Task: estimate the harmonic transition-state theory on r²SCAN+rVV10//rev-vdW-DF2 result for the reaction AlClI2* → AlI2* + Cl* on Al/Rh-terminated RhAl(110) (remark: the same calculation in rev-vdW-DF2 missed its lab check on barriers; a pose with a barely broken bond is lower; the saddle has no imaginary mode on a rigid slab).
Answer: log10(k_f/s⁻¹) at 200 °C 11.7, log10(k_f/s⁻¹) at 300 °C 11.8, log10(k_f/s⁻¹) at 400 °C 11.9 and 300 °C reverse rate constant per site at unit coverages, log10(k/s⁻¹) 11.5

Task: estimate the harmonic transition-state theory on rev-vdW-DF2 result for the reaction Mo(PhEt)* → Mo* + PhEt* on Mo(321) (PhEt: ethylbenzene) (remark: this method missed its lab check on barriers; the barrier may be too low, as DFT didn't follow the whole path).
Answer: log10(k_f/s⁻¹) at 200 °C 3.9, log10(k_f/s⁻¹) at 300 °C 5.6, log10(k_f/s⁻¹) at 400 °C 6.7 and 300 °C reverse rate constant per site at unit coverages, log10(k/s⁻¹) 6.6

Task: estimate the harmonic transition-state theory on optB88-vdW//rev-vdW-DF2 result for the reaction cyclo[CH(SiI3)CHCHCHCH]* → (Cp)* + SiI3* on Si-terminated C49-TiSi2(021) (axes a < c < b) (remark: the same calculation in rev-vdW-DF2 missed its lab check on barriers).
Answer: log10(k_f/s⁻¹) at 200 °C 3.7, log10(k_f/s⁻¹) at 300 °C 5.6, log10(k_f/s⁻¹) at 400 °C 6.9 and log₁₀ of the surface reaction probability per collision from the gas phase at 300 °C -2.3

Task: estimate the harmonic transition-state theory on rev-vdW-DF2 result for formation of cyclo[C(O)CH2CHCHCHCHCH2CH]* and H* from cyclo[C(O)CH2CHCHCHCH2CH2CH]* on the Cu(111) facet (remark: this method missed its lab check on barriers).
Answer: log10(k_f/s⁻¹) at 200 °C 6.6, log10(k_f/s⁻¹) at 300 °C 7.7, log10(k_f/s⁻¹) at 400 °C 8.6 and 300 °C reverse rate constant per site at unit coverages, log10(k/s⁻¹) 8.6

Q: What does harmonic transition-state theory on optB88-vdW//rev-vdW-DF2 give for the reaction Ru(EtCp)(dmpd)* → Ru(CH3C(CH)CHC(CH2)CH3)(EtCp)* + H* on Ru(0001) precovered with 1.3 dmpd per nm² (1.59 nm² cell, dmpd: 2,4-dimethylpentadienyl) (remark: the same calculation in rev-vdW-DF2 missed its lab check on clean surfaces' barriers; may be too fast, as any rise to the separated fragments isn't counted)?
A: The log10(k_f/s⁻¹) at 200 °C is 4.6, the log10(k_f/s⁻¹) at 300 °C is 6.0 and the log10(k_f/s⁻¹) at 400 °C is 7.0.

Task: estimate the harmonic transition-state theory on r²SCAN+rVV10//rev-vdW-DF2 result for the reaction Ti(NH)Cl4* → Ti(NH)Cl3* + Cl* on N/Ti-terminated TiN(100) (remark: the same calculation in rev-vdW-DF2 missed its lab check on barriers).
Answer: log10(k_f/s⁻¹) at 200 °C 6.9, log10(k_f/s⁻¹) at 300 °C 7.9, log10(k_f/s⁻¹) at 400 °C 8.6 and 300 °C reverse rate constant per site at unit coverages, log10(k/s⁻¹) 0.7

Q: What does harmonic transition-state theory on rev-vdW-DF2 give for O transfer from adsorbed cyclo[CH(O)CHCH2CH2CHCH] to the Ir(111) surface to form adsorbed chd (chd: 1,3-cyclohexadiene) (remark: this method missed its lab check on barriers)?
A: The log10(k_f/s⁻¹) at 200 °C is 2.6, the log10(k_f/s⁻¹) at 300 °C is 4.5, the log10(k_f/s⁻¹) at 400 °C is 5.9 and the 300 °C reverse rate constant per site at unit coverages, log10(k/s⁻¹) is -0.9.

Q: What does harmonic transition-state theory on r²SCAN+rVV10//rev-vdW-DF2 give for CH3CH(CH3)OH* → CH3CH(CH2)OH* + H* on Ni(111) (remark: the same calculation in rev-vdW-DF2 missed its lab check on barriers)?
A: The log10(k_f/s⁻¹) at 200 °C is 4.7, the log10(k_f/s⁻¹) at 300 °C is 6.0, the log10(k_f/s⁻¹) at 400 °C is 6.9, the 300 °C reverse rate constant per site at unit coverages, log10(k/s⁻¹) is 6.9 and the log₁₀ of the surface reaction probability per collision from the gas phase at 300 °C is -3.1.

Task: estimate the harmonic transition-state theory on RPBE//rev-vdW-DF2 result for the process Mo(NH)Cl3(a) → Mo(HCl)NCl2(a) on a β-Mo2N(001) slab terminated by Mo/N (remark: the program warned about an electronic state; no saddle was found on the path).
Answer: log10(k_f/s⁻¹) at 200 °C -6.0, log10(k_f/s⁻¹) at 300 °C -2.4 and log10(k_f/s⁻¹) at 400 °C 0.1

Q: What does harmonic transition-state theory on optB88-vdW//rev-vdW-DF2 give for the elementary step SiH3SiH2* → SiH3* + SiH2* on Si-terminated RhSi(011) in the MnP structure (b < a < c setting) (remark: the same calculation in rev-vdW-DF2 missed its lab check on barriers; an adsorbate has partly split; the saddle has no imaginary mode on a rigid slab; the saddle is mainly another motion than the bond's breaking)?
A: The log10(k_f/s⁻¹) at 200 °C is 8.1, the log10(k_f/s⁻¹) at 300 °C is 9.0 and the log10(k_f/s⁻¹) at 400 °C is 9.5.

Task: estimate the harmonic transition-state theory on RPBE//rev-vdW-DF2 result for breakdown of Rh(C2H4)(CO)2 already adsorbed on rhodium (111) into Rh(CO)2* and C2H4* (remark: DFT didn't follow the whole path).
Answer: log10(k_f/s⁻¹) at 200 °C 3.8, log10(k_f/s⁻¹) at 300 °C 5.4, log10(k_f/s⁻¹) at 400 °C 6.5 and 300 °C reverse rate constant per site at unit coverages, log10(k/s⁻¹) 7.9

Q: What does harmonic transition-state theory on rev-vdW-DF2 give for the reaction P2* → 2 P* on Ni-terminated δ-Ni2Si(100) (axes b < a < c) (remark: this method missed its lab check on barriers; the saddle has no imaginary mode on a rigid slab; the barrier may be too low, as DFT didn't follow the whole path)?
A: The log10(k_f/s⁻¹) at 200 °C is 10.3, the log10(k_f/s⁻¹) at 300 °C is 10.7 and the log10(k_f/s⁻¹) at 400 °C is 11.1.

Q: What does harmonic transition-state theory on rev-vdW-DF2 give for the elementary step SiH2N(CH3)2* + * → N(CH3)2* + SiH2* on Si-terminated CoSi2(111) (remark: this method missed its lab check on barriers)?
A: The log10(k_f/s⁻¹) at 200 °C is 5.8, the log10(k_f/s⁻¹) at 300 °C is 7.1, the log10(k_f/s⁻¹) at 400 °C is 8.1 and the 300 °C reverse rate constant per site at unit coverages, log10(k/s⁻¹) is 9.4.

Q: What does harmonic transition-state theory on rev-vdW-DF2 give for the reaction Si2H6* → 2 SiH3* on Mo/Si-terminated tetragonal MoSi2(110) (remark: this method missed its lab check on barriers; an adsorbate has partly split; it probably has a faster way to split)?
A: The log10(k_f/s⁻¹) at 200 °C is 8.4, the log10(k_f/s⁻¹) at 300 °C is 9.1 and the log10(k_f/s⁻¹) at 400 °C is 9.6.

Task: estimate the harmonic transition-state theory on r²SCAN+rVV10//rev-vdW-DF2 result for the reaction Al(CH2CHCH2)(N(CH3)2)2* → Al(N(CH3)2)2* + CH2CHCH2* on Al/Ir-terminated IrAl(110) (remark: the same calculation in rev-vdW-DF2 missed its lab check on barriers).
Answer: log10(k_f/s⁻¹) at 200 °C 10.2, log10(k_f/s⁻¹) at 300 °C 10.8, log10(k_f/s⁻¹) at 400 °C 11.2, 300 °C reverse rate constant per site at unit coverages, log10(k/s⁻¹) 3.5 and log₁₀ of the surface reaction probability per collision from the gas phase at 300 °C 0.0

Task: estimate the harmonic transition-state theory on r²SCAN+rVV10//rev-vdW-DF2 result for Cl elimination from adsorbed cyclo[CH(SiCl)CHCHCHCH] to adsorbed cyclo[CH(Si)CHCHCHCH] plus adsorbed Cl on the Si-terminated NiSi2(111) surface (remark: the same calculation in rev-vdW-DF2 missed its lab check on barriers).
Answer: log10(k_f/s⁻¹) at 200 °C 5.8, log10(k_f/s⁻¹) at 300 °C 7.0, log10(k_f/s⁻¹) at 400 °C 7.8 and 300 °C reverse rate constant per site at unit coverages, log10(k/s⁻¹) 6.1